hydroxylated monoclinic ZrO2(001) (7.5 bridging OH per nm²) with adsorbed AlCl3, intact molecule, surface coverage 0.93 nm^-2 by HSE06-D3//r²SCAN+rVV10 (remark: not checked against measurements) -> adsorption energy (against half a free Al2Cl6 molecule) -2.29 eV
polar orthorhombic Pca21 phase of ZrO2 in which yttrium replaces 6.25% of the cations, filling consecutive cation planes normal to c one at a time, and 1.56% of the oxygen atoms are removed for charge balance, fully relaxed Zr30Y2O63 supercell by DFT (r2SCAN) (remark: not checked against measurements) -> theoretical band gap (counting any defect levels) 4.07 eV
Pd/Si-terminated Fe2P-type Pd2Si(0001) with one adsorbed F atom per cell, cut with its top layer 1.75 Å above the next (Pd/Si) layer, termination variant 1, 145 Å² surface cell by DFT (r2SCAN) (remark: not checked against measurements) -> fraction of reflected electrons that keep their in-plane wavevector 0.88, fraction of electrons reflected into another band 0.20
amorphous InGaZnO4 with 6.9 OH groups per square nanometer, reaction O-Sn(NMe2)3* + H2O → O-Sn(NMe2)2(OH)* + HNMe2 (co-reactant's ligand exchange; following O-H* + Sn(NMe2)4 → O-Sn(NMe2)3* + HNMe2; the grafted Sn is bonded to two O of the surface), 1.16 nm² simulation cell by rev-vdW-DF2//r²SCAN+rVV10 (remark: not checked against measurements; one patch of a glass that a learned potential made) -> adsorption energy before reaction (negative if bound) -0.78 eV, reaction energy (from the separated reactants to the separated products) -0.33 eV, reaction energy (from the separated reactants to the separated products, at the best site found) -0.36 eV, reaction energy (from the separated reactants to the adsorbed products, before desorption) -1.28 eV, desorption energy of the gaseous product 0.95 eV
alpha-quartz SiO2 in P3221, trigonal, interstitial C, charge +1, spin 1/2, about C1 symmetry, nucleus: O with 2 Si at 1.58 to 1.63 Å, 3.67 Å from the atom with the most spin by hybrid DFT (HSE06) (remark: a lower, rearranged state exists) -> principal ¹⁷O hyperfine value (smallest in size) -10.2 MHz, principal ¹⁷O hyperfine value (middle in size) -10.3 MHz, principal ¹⁷O hyperfine value (largest in size) -20.2 MHz, core-polarization part of the isotropic ¹⁷O hyperfine coupling 2.21 MHz
complex of MoF5I with AlFI2 formed when MoF6 and AlI3 exchange ligands in the gas phase, S = 0 by PBE0-D3(BJ)//ωB97X-D3(BJ) (remark: not checked against measurements) -> enthalpy at 298 K relative to the separated reactants -61.4 kJ/mol
GaN, Cr atom occupying a Ga lattice site, charge 0, spin 3/2, about C1 symmetry, nucleus: Ga with 4 N at 1.94 to 1.96 Å, 3.21 Å from the atom with the most spin by hybrid DFT (HSE06) -> quadrupole coupling eQVzz/h of ⁶⁹Ga -3.19 MHz, field-gradient asymmetry η 0.83, net spin on the atom (in its Voronoi cell) 0.007 electrons, net s spin on the atom (in its PAW sphere) 0.003 electrons, net p spin on the atom (in its PAW sphere) 0.004 electrons, net d spin on the atom (in its PAW sphere) 0.001 electrons
AlH(N(CH3)2)2 adsorbed on the mixed Al/Co termination of CoAl(110) by rev-vdW-DF2 (remark: some starts fell apart, so it may be short-lived) -> zero-point energy change on adsorption 0.05 eV, net Bader charge on the adsorbate -0.02 e, work function change on adsorption (one adsorbate per 0.91 nm²) -1.22 eV, highest harmonic wavenumber of the adsorbate 2994 cm-1
Si, Pd substitutional by DFT (r2SCAN) (remark: the spin is unsure) -> unpaired electrons (charge 0) 0.0, unpaired electrons (charge -1) 1, local moment on the Pd atom (charge -1, in its PAW sphere) 0.19 μB
CH3CH(CH3)NC(CH3)NC(CH2)CH3* → CH3CH(CH2)NC(CH3)NC(CH2)CH3* + H* on Cu(111) by r²SCAN+rVV10//rev-vdW-DF2 (remark: not checked against measurements) -> reaction energy (each species adsorbed separately) 0.54 eV
splitting of Ti(HCl)(NH)Cl2* into Ti(NH)Cl2* + HCl* on the mixed nitrogen/titanium-terminated TiN(100) surface by harmonic transition-state theory on rev-vdW-DF2 (remark: this method missed its lab check on barriers; freeing the products takes more than this barrier; a reactant or product has no intact minimum) -> log10 of the forward rate constant in s⁻¹ (200 °C) 11.6, log10 of the forward rate constant in s⁻¹ (300 °C) 11.9, log10 of the forward rate constant in s⁻¹ (400 °C) 12.0
the reaction CH3CH(CH3)CH3* → CH3CH(CH2)CH3* + H* on Al-terminated Al3Ti(110) by r²SCAN+rVV10//rev-vdW-DF2 (remark: the same calculation in rev-vdW-DF2 missed its lab check) -> activation barrier from the adsorbed reactant 1.74 eV, energy of the transition state relative to the gas-phase reactant 1.41 eV
beta-Si3N4, O atom occupying a N lattice site, N site, CN = 3 (Si), d_avg = 1.73 Å, M = 0 μB (q = +1), 1 μB (q = 0) by HISS (remark: one charge is never the lowest (negative U); one vibration describes it poorly; such values missed their lab check) -> Huang Rhys factor (charge +1, from the geometry of charge 0) 46, effective phonon energy (charge +1, along the +1/0 configuration coordinate) 60 meV, effective phonon energy (charge 0, along the +1/0 configuration coordinate) 40 meV, emission width at 0 K (hole capture at charge 0) 0.58 eV
non-crystalline In–Ga–Zn oxide with [In]:[Ga]:[Zn] = 10:1:1, O atom (bonded to 3 In and 1 Ga; 3.80 Å from the defect) at an O vacancy holding two H (charge 0; as two H on metals; the missing O was bonded to 4 In; nearest metals In at 2.1 Å, In at 2.2 Å, In at 2.3 Å, In at 2.3 Å and In at 3.4 Å) by DFT (r2SCAN) (remark: such values missed their lab check; a learned potential made the glass) -> quadrupole coupling C_Q of ¹⁷O -1.47 MHz, field-gradient asymmetry η 0.57
electron-induced gas-phase heterolysis of As(CF3)2 to As(CF3)⁺ and CF3⁻ with rearrangement of the cation by r²SCAN-D4//ωB97X-D3(BJ) (remark: not checked against measurements) -> thermochemical threshold energy at 0 K 9.37 eV
monoclinic HfO2, complex formed by interstitial H and interstitial N, total magnetic moment 1 μB for q = -1 and 0 μB for q = -2, metastable configuration at q = -2 by DFT (r2SCAN) (remark: one charge is never the lowest (negative U); the same atoms are lower as another defect; the host also self-traps holes; such barriers missed their lab check, and real ones can be far lower) -> Marcus capture barrier (hole capture at charge -2) 0.07 eV
the reaction SiH3OC(CH3)(CHC(CH3)(O))* → SiH2OC(CH3)(CHC(CH3)(O))* + H* on Si-terminated MnP-type RhSi(011) (axes b < a < c) by optB88-vdW//rev-vdW-DF2 (remark: the same calculation in rev-vdW-DF2 missed its lab check; a lower, chelated state may have been missed; the saddle is mainly another motion than the bond's breaking) -> activation barrier from the adsorbed reactant 0.05 eV
O-vacancy defect with NH added, near the a-Al2O3/a-InGaZnO4 heterointerface, within non-crystalline InGaZnO4, 0.2 Å from interface no. 1 by TASK (remark: one site in one model; one charge is only metastable; the glass itself may hold the carrier; the same calculation in HSE06 missed its lab check) -> transition level above valence band of amorphous InGaZnO4 (+1/0) -0.10 eV
decomposition CH3CH(CH2)NCHCNC(CH2)CH3* → CH3CH(CH2)NCHCNC(CH2)CH2* + H* over Ni-terminated δ-Ni2Si(100), indexed with b < a < c by harmonic transition-state theory on optB88-vdW//rev-vdW-DF2 (remark: the same calculation in rev-vdW-DF2 missed its lab check on barriers) -> log10 of the forward rate constant in s⁻¹ (200 °C) 3.1, log10 of the forward rate constant in s⁻¹ (300 °C) 4.7, log10 of the forward rate constant in s⁻¹ (400 °C) 5.9, log10 of the backward rate constant in s⁻¹ (300 °C, per site at unit coverages) 7.5
TiN(111)/o-Hf0.5Zr0.5O2/TiN(111) heterostructure with extra O at an areal density of 5.6 nm⁻², mean line of the regular N atoms inside the electrode in a stack by PBEsol on r²SCAN geometries (remark: one small model of the interface; the oxide has a head-to-head domain wall) -> standard deviation over atoms of the initial-state N 1s shift 0.02 eV
the Σ3 (22-1)/(001)[1-10] asymmetric tilt grain boundary in L12 Al3Sc by PBEsol + Landauer transport (remark: the same calculation in r2SCAN missed its lab check on pure metals' clean boundaries) -> specific resistance 1.39 fΩ m², mean electron reflection probability (incident from the (22-1) grain) 43.1 %, mean electron reflection probability (incident from the (001) grain) 45.2 %, Landauer conductance per area 0.3186 ×10¹⁵ S/m²
one Na atom on a free-standing trigonal-prismatic (1H) WS2 monolayer missing one S atom from its upper face, as adsorbed, incident from above by r²SCAN+rVV10 -> Bader charge of Na 0.89 e, Hirshfeld moment of Na 0.01 μB, net spin moment 1 μB, shortest Na-W distance 3.29 Å
WAl5 in P6322, hexagonal, (10-12) facet, outer planes as cut: Al2/AlW/Al2/AlW at depths of 0.0/0.5/1.0/1.5 Å by r²SCAN+rVV10//rev-vdW-DF2 (remark: not checked against measurements) -> work function 4.20 eV
fluorite CaF2, vacant F site, minimum-energy configuration at every charge state by DFT (r2SCAN) (remark: not checked against measurements) -> isotropic principal value of the elastic dipole (positive if it expands the crystal) (charge +1, Fermi level at the valence band top) 0.3 eV